DFT results

optB86b-vdW on r²SCAN geometries run on Al3Nb [I4/mmm, no. 139], vanadium incorporated on the niobium sublattice, Δμi ≤ 0 and vacancy E_f ≥ 0 as the only bounds on the rich limits, no limits from other compounds (remark: not checked against measurements) finished: V impurity formation energy in the Nb-rich limit, referenced to bulk V = 0.67 eV, V impurity formation energy in the Al-rich limit, referenced to bulk V = -1.01 eV
DD-RSH-CAM run on 1T-HfS2, lithium incorporated on the hafnium sublattice (Li_{Hf}) finished: shortest Li–S bond length, q = -3 = 2.60 Å, off-centre displacement of the Li atom at charge -3 = 0.02 Å
DD-r²SCAN run on hexagonal La2O3 [P-3m1, no. 164], vanadium incorporated on the lanthanum sublattice, net magnetization 3 μB (q = -1), 4 μB (q = -2), metastable geometry for q = -1 (remark: it has rearranged away from the named sites; such values missed their lab check) finished: E_abs for electron photoemission to the conduction band from q = -2 (vertical) = 2.04 eV
TASK on r²SCAN geometries run on Zn2SnO4 (P4122) with Zr at 3.12% of the Zn positions and a dopant density of 7.7×10^20 cm^-3, neutral dopant in a periodic supercell, site coordinated by 6 O, undoped r2SCAN lattice parameters, site symmetry 2, without SOC (remark: not checked against measurements; another form is close in energy, and other methods may prefer it) finished: rigid-band Fermi level above the CBM of the pristine host at the same electron density = 1.286 eV, DOS at the Fermi level in the rigid-band approximation (undoped host, same electron density) = 2.3e+21 per eV per cm³
HISS run on α-Al2O3 [R-3c], Pt on Al's site, net spin 1 μB at charge +2 and 0 μB at charge +1 (remark: such values missed their lab check) finished: vertical emission energy for radiative electron capture at charge state +2 = 7.86 eV, E_abs for hole photoemission to the valence band from q = +2 (vertical) = 1.59 eV
r²SCAN molecular dynamics run on Si2N2O, recoiling Si atom, sinoite structure, axes c < b < a, bonded to 3 N and 1 O, 200-atom cell at 0 K, kicked about 3° off [010], 31° from pointing at a bonded neighbour, on a line that passes 0.9 Å from the N atom 1.5 Å ahead, one trajectory after a recoil of 51.4 eV finished: final number of nitrogen vacancies (V_N) = 0.00, final number of oxygen vacancies (V_O) = 0.00, final number of silicon vacancies (V_Si) = 1, number of displaced atoms remaining (interstitial, off-site or antisite) = 3, number of atoms relocated to another lattice site of their own species = 0.00, final distance of the primary recoil atom from its original lattice site = 5.2 Å
HSE06 on r²SCAN geometries run on amorphous In-Ga oxide (In:Ga = 3:1), O atom (bonded to 3 In and 1 Ga; to 2 In and 1 Ga without the defect; 3.97 Å from the defect) at interstitial H (charge -1; as H on metal; nearest metals In at 1.8 Å, Ga at 2.1 Å, In at 2.7 Å, In at 2.9 Å and In at 3.3 Å) (remark: such values missed their lab check; a learned potential made the glass; usually not the lowest form at this charge) finished: oxygen-17 quadrupolar coupling C_Q = 3.56 MHz
RPBE//rev-vdW-DF2 run on surface reaction Al(CH3)2Cl* → Al(CH3)2* + Cl* on RhAl (110), Al/Rh-terminated, carrying 5.9 Cl per nm² beforehand, periodic surface cell of 1.01 square nanometres (remark: only an estimate, as no saddle converged) finished: energy of the activated complex relative to the reactant in the gas phase = 1.36 eV, transition-state energy relative to that on the clean surface, both referenced to the gas phase = 1.77 eV
rev-vdW-DF2 run on CH3 adsorbed on the Ir(111) surface precovered with 7.8 × 10^14 CO/cm², periodic surface cell of 1.03 square nanometres (remark: the layer rearranges into a higher form than its reference, and a lower one may exist) finished: shortest C-Ir distance (adsorbate C, surface Ir) = 2.14 Å, r(C–H) within the adsorbate = 1.10 Å
r²SCAN on HSE06 geometries run on beta-Ga2O3, complex of calcium incorporated on the gallium sublattice and chlorine incorporated on the oxygen sublattice (Ca_{Ga}–Cl_{O}), charge +1, spin 1/2, on the O site with 3 Ga at a mean 1.91 Å and the Ga site with 6 O at a mean 2.00 Å, about C1 symmetry, nucleus: O with 2 Ga at 1.91 to 2.07 Å and 1 Ca at 2.36 Å, with the most spin (remark: in a test radical the isotropic part was over 25% off the all-electron value) finished: ¹⁷O A_iso = -91.2 MHz, ¹⁷O anisotropic hfi parameter (A∥ − a)/2 = -111 MHz
RPBE run on individual F atom on an uncovered NiAl(110) substrate (remark: the same calculation in r2SCAN+rVV10 missed its lab check on barriers) finished: ΔE_hop, easy direction = 0.174 eV, hopping diffusion barrier along the second easiest direction = 1.133 eV
PBEsol on r²SCAN geometries run on added Ti atom in a-Ta4N5, largest interstitial voids as initial sites, relaxed, arithmetic mean over sites (remark: not checked against measurements; a learned potential made the glass; an estimate, as the glass settled further at some sites) finished: heat of solution relative to bulk Ti = -1.83 eV
PBEsol ΔSCF on HSE06 geometries run on amorphous HfO2 on amorphous In2O3, O atom (bonded to 1 Al at 1.82 Å and 2 In at 2.09 to 2.28 Å; bonded to the added Al; 3.2 Å into the amorphous In2O3 from the interface) at Al on In's site with added H (charge +3; 4.1 Å into the amorphous In2O3 from the interface) in a stack (remark: atoms' shifts narrowly missed their lab check; one small model of the interface; includes a wider rearrangement of the stack) finished: O 1s binding energy shift with respect to the same atom without the defect = 0.91 eV, O 1s ΔBE, initial-state part (with defect minus without, same atom) = 0.59 eV, ΔEB^final(O 1s), screening term only, vs. the same atom without the defect = 0.32 eV
r²SCAN+rVV10 run on α-cristobalite SiO2(101) surface with 4.9 single silanol groups per nm², band of the C-C stretch of CH3 bonded to C (mixed with the antisymmetric N-C stretch of CH2 bonded to C and N; rock of CH3 bonded to C; one mode per cell) at the reacting site after the step O-SiMe3* + SiH2(NEt2)2 → O-SiH2(NEt2)* + SiMe3(NEt2) (earlier: SiMe3(NMe2) binds at O-H and loses NMe2 as HNMe2), slab model with a cell area of 1.6 nm² (remark: not checked against measurements; the product may have lower forms) finished: integrated IR absorption intensity per cell, polarised along the surface normal = 7.0 km/mol
r²SCAN+rVV10 run on bare monoclinic HfO2(-111), band of the Hf-Cl stretch of Cl bonded to Hf (one mode per cell) at the reacting site after the step HfCl3* → HfCl2* + Cl* (earlier: HfCl4 dissociates at its bond to Cl), 1.3 nm² cell (remark: the product may have lower forms; less sure, as it couples to atoms that were held) finished: share of the assigned vibration in the band = 72 %
detailed balance with unit sticking on rev-vdW-DF2 run on Mo(C6H6)2 adsorbed on Mo/N-terminated β-Mo2N(001) (remark: this method missed its lab check on binding energies; an adsorbed state has a lower form, perhaps behind a barrier) finished: base-10 logarithm of the desorption rate constant in s⁻¹ at 200 °C = -1.0, base-10 logarithm of the desorption rate constant in s⁻¹ at 300 °C = 2.2